First-principles data

HISS gives a neutral Al vacancy in Cr-Ir-Al compound CrIrAl2 (Fm-3m, cubic) (supercell size: 32 atoms) a density of states N(E) averaged over approximately E_F ± 0.4 eV of 0.151 states/eV per atom, an electron spin polarization in an energy window around E_F of 14.36 %, a total spin moment per cell of 25.96 Bohr magnetons and a largest on-site spin moment of 3.566 Bohr magnetons.
MACE-MPA-0+D3(BJ) (machine-learned potential) predicts that lutetium scandium copper oxide (Lu2ScCuO6) (P-1, triclinic) has a bulk modulus of 173 GPa.
r2SCAN+SOC gives a (11-20)-oriented surface of magnesium lead fluoride (MgPbF6) (R-3, rhombohedral) (13.3 Å thick) a VBM depth below vacuum of 9.67 eV.
DFT (PBEsol) gives Hf3ZrCo4Zn2 (C2) (remark: doubtful: it relaxed to a cell whose proportions differ from the given one's by over 8%) a density of states N(E) averaged over approximately E_F ± 0.4 eV of 0.849 states/eV per atom and an energy relative to the composition-weighted average of Hf2Co2Zn and Zr2Co2Zn in their Immm forms of 0.867 meV per atom.
BLYP predicts that a (001)-oriented surface of tantalum titanium oxide (TaTi2O6) (P4_2/mnm, tetragonal) (17.9 Å thick) has a largest on-site spin moment of 0.007 Bohr magnetons.
PBEsol+D3(BJ) gives a neutral Ga antisite on the B site (site 1 of 3) in GaBP2 (Pm, monoclinic) (24-site supercell, all Δμ = 0 relative to the elemental phases) (remark: doubtful: it includes the strain energy of another functional's geometry) a ΔE_f of -0.67 eV.
r2SCAN meta-GGA gives Si substituting for P (site 1 of 5) in GaAl5P5As (Pm) (1 in 10) a substitution energy E_sub of 2.91 eV.
DFT (PBEsol) gives a (100)-oriented Ba2CdB2O6 surface (C2/m, monoclinic) (12.7 Å thick) a γ_surf of 0.73 J/m2.
PET-MAD-S 1.6+D3(BJ) (machine-learned potential) gives a neutral S vacancy (next to 4 Zn) in ordered Hg0.2Zn0.8S0.4Te0.6 (Cm, monoclinic) (30-site supercell, all Δμ = 0 relative to the elemental phases) a ΔE_f of 4.11 eV.
r2SCAN meta-GGA gives Ge7Sb (R3m) (remark: doubtful: the cell is unstable against strain in DFT) a polycrystalline shear modulus in the Voigt-Reuss-Hill approximation of 21.67 GPa, a VRH Young's modulus of 59.16 GPa, a ν (Hill average) of 0.365, a longitudinal sound speed in the polycrystalline material of 4.000 km s⁻¹, an isotropic aggregate V_S of 1.846 km s⁻¹ and a Debye characteristic temperature from elastic data of 226.0 K.
HSE06 hybrid DFT gives Ag at the Cd position in CdAlSbTe (R3m, rhombohedral) (1-in-7 replacement) a calculated largest eigenvalue gap in the neighborhood of the Fermi level of 1.607 eV and a calculated occupied-unoccupied gap of 0.000 eV.
HSE06 hybrid DFT predicts that S at the O position (next to 1 Hf and 2 V) in ordered V2Hf0.5Ti0.5O5 (Amm2, orthorhombic) (1-in-30 replacement) has a calculated largest eigenvalue gap in the neighborhood of the Fermi level of 2.188 eV, a calculated occupied-unoccupied gap of 2.188 eV, a total spin moment per cell of 24 Bohr magnetons and a largest on-site spin moment of 1.649 Bohr magnetons.